Calculated properties

1. trigonal FeMn2LuSr2O9 (P-3c1): r2SCAN+U total magnetic moment per atom 0.7 μB per atom
2. Ca3Sn (Pnma): r2SCAN total magnetic moment per atom 0.0 μB per atom
3. trigonal Ni2ScLi3 (P3): r2SCAN total magnetic moment per atom 0.0 μB per atom
4. tetragonal Hg4Pd5Ni (P4/m): r2SCAN (remark: the magnetic order is undecided) total magnetic moment per atom 0.1 μB per atom